DFT results

low-density non-crystalline InGaZnO₄ (mass density 5.53 g/cm³), O atom (bonded to 3 In and 1 Zn; 3.03 Å from the defect) at interstitial H (charge +1; as a hydroxyl; nearest metals Zn at 2.4 Å, Zn at 2.5 Å, Zn at 2.7 Å, In at 3.1 Å and Ga at 3.4 Å) / DFT-r2SCAN (remark: not checked against measurements; a learned potential made the glass; includes a lasting rearrangement of the glass; without the cell's charged background, about 0.2 eV higher per unit of positive charge; with the core hole its sign may differ) / initial-state O 1s binding-energy shift (relative to its element's mean in the defect-free film): 0.54 eV / initial-state O 1s binding-energy shift (relative to the same atom without the defect): 0.27 eV